tetragonal barium titanate, -2% biaxial strain in the (001) plane by PBEsol => strain energy per atom 9.981 meV/atom, average in-plane stress (tensile positive) -6.161 GPa
Sn2GeSiO8 [Cmm2, No. 35], +1% biaxial strain in the (001) plane by rigid-ion Morse (force field) => strain energy per atom 2.916 meV/atom, average in-plane stress (tensile positive) 4.412 GPa
Cu5NiSn2 [Pmm2], -1.2% uniaxial strain along [001] by LDA (remark: doubtful) => strain energy per atom 0.603 meV/atom
anatase-type ZrO2 [I41/amd], -2.25% uniaxial strain along [001] by MACE-MPA-0 (machine-learned potential) => strain energy per atom 2.974 meV/atom, uniaxial stress (+ tensile, − compressive) -2.854 GPa